We ran LAK on r2SCAN geometries on the nearest metal to an H on metal at an O vacancy holding one H (charge -1; with two electrons trapped on metals) in a-InGaZnO (In:Ga:Zn = 1:4:1) (remark: such values missed their lab check; a learned potential made the glass; some sites may ionize in a larger cell; some sites include a lasting rearrangement of the glass; most sites are probably less stable than at charge +1) and found that its size of the quadrupole coupling C_Q of ⁷¹Ga (mean over 6 sites where that is Ga) is 25.9 MHz, its size of the quadrupole coupling C_Q of ⁷¹Ga (lowest of 6 sites where that is Ga) is 13.1 MHz, its size of the quadrupole coupling C_Q of ⁷¹Ga (highest of 6 sites where that is Ga) is 38.9 MHz, its scatter (1σ) of the size of the quadrupole coupling C_Q of ⁷¹Ga (over 6 sites where that is Ga) is 10.2 MHz, its size of the quadrupole coupling C_Q of ⁷¹Ga (mean over the 3 sites where it's bonded to 3 O and 1 H) is 26.7 MHz and its size of the quadrupole coupling C_Q of ⁷¹Ga (mean over the 3 sites where it's bonded to 4 O and 1 H) is 25.1 MHz.

When the gas-phase ion-pair formation e⁻ + CdI → Cd⁺ + I⁻ + e⁻ is calculated with r2SCAN-D4//ωB97X-D3(BJ) (remark: not checked against measurements), the thermochemical threshold energy at 0 K is 7.05 eV.

We ran r2SCAN + T-matrix and Boltzmann transport on the Si(Al) defect in α-Al₂O₃ (defect charge +1, conc. 1E20 cm-3, w/o free-carrier scattering, directional avg.) (remark: this method missed its lab check on dopants that give free carriers) and found that its lattice thermal conductivity at 300 K (with only the defect's mass change) is 39.5 W/(m K).

When randomly distributed substitutional Ni on Si sites in orthorhombic Ni₂Si in Pnma (Si-site fraction 36%, overall site fraction 12.0/100, no phonons, direction-averaged) is calculated with LDA + Kubo-Greenwood on PBEsol geometries (remark: not checked against measurements; a cell changed shape, which a film might not allow), the residual resistivity is 60.2 μΩ cm and the residual resistivity per defect concentration is 5.0 μΩ cm per % of sites.

We ran rev-vdW-DF2 on Nb substituting for one Si atom in the top layer of the Co/Si-terminated CoSi(100) surface (remark: this method missed its lab check on pure metals) and found that its segregation energy (from the like site 4.4 Å deep, negative if this site is favored) is -0.35 eV.

When the V(Mo) (q = 0) defect in orthorhombic MoN in Pnma (element-rich limits at μ_i = μ_i(pure element) or where a vacancy formation energy reaches zero, other compounds neglected) is calculated with optB86b-vdW on r2SCAN geometries (remark: not checked against measurements; the perfect host can distort, which makes this less sure), the formation energy (Mo-rich) is 1.07 eV and the formation energy (N-rich) is 0.00 eV.

We ran CCSD(T)//ωB97X-D3(BJ) on the gas-phase dissociative ionization e⁻ + GaMe(O2CH) → Ga(O2CH)⁺ + CH3 + 2 e⁻ (remark: not checked against measurements) and found that its thermochemical threshold energy at 0 K is 10.38 eV.

We ran a collision-limit estimate on ωB97M(2)//PBE0-D3(BJ) on the gas-phase reaction MoF2Cl3 → MoFCl3 + F (remark: not checked against measurements) and found that its log10 of an upper bound on the high-pressure rate constant in s⁻¹ (200 °C) is -20.7, its log10 of an upper bound on the high-pressure rate constant in s⁻¹ (300 °C) is -14.1 and its log10 of an upper bound on the high-pressure rate constant in s⁻¹ (400 °C) is -9.4.

We ran rev-vdW-DF2 on Ir(CH3NC(CH2)NCH3) adsorbed on Si-terminated IrSi(011) (axes b < a < c) and found that its shortest bond from adsorbate Ir to surface Si is 2.26 Å, its shortest bond from adsorbate Ir to surface Ir is 2.64 Å, its shortest bond from adsorbate C to surface Si is 1.98 Å, its shortest bond from adsorbate N to surface Si is 1.81 Å, its C-C bond length within the adsorbate is 1.48 Å and its longest C-N bond length within the adsorbate is 1.48 Å.

When the reaction Cu(py)2* + 2 Cl* → Cu vacancy + CuCl2(py)2(g) (py = pyridine) at a top Cu atom (originally bonded to 4 Cl) on CuCl2(001) (1.67 nm² cell) is calculated with HSE06-D3(BJ)//r2SCAN+rVV10 (remark: not checked against measurements; a lower magnetic state may exist; a state may be metastable; its electronic state is in doubt), the desorption energy of the etch product is 2.41 eV.

When the reaction N-H* + MoOCl4 → N-MoCl4(OH)* on AlN(0001), with NH2 on three in four of the top Al atoms and NH3 on the rest (1.00 nm² cell) is calculated with HSE06-D3(BJ)//r2SCAN+rVV10 (remark: not checked against measurements; other bonds change too; the polar slab has an unscreened field), the reaction energy (from the separated reactants to the adsorbed products, with the surface annealed) is -1.00 eV.

We ran r2SCAN ΔSCF on r2SCAN+rVV10 geometries on a surface Rh atom (bonded to 9 Rh, and to O of the adsorbate; 0.1 Å above the adsorbate-free surface's top heavy atom; one of 2 alike) beside intact adsorbed MoO2Cl2 on bare Rh(111) (coverage 1.01 per nm²) (remark: its lab check passed, but had no case like this; at best metastable, as a reacted form is lower) and found that its core-level Rh 3d5/2 binding energy (from the Fermi level, calibrated to one measured line) is 307.12 eV, its core-level Rh 3d5/2 binding-energy shift (relative to the substrate's own line) is -0.10 eV, its initial-state part of the Rh 3d5/2 shift (relative to the substrate's own line) is -0.19 eV and its final-state (screening) part of the Rh 3d5/2 shift (relative to the substrate's own line) is 0.09 eV.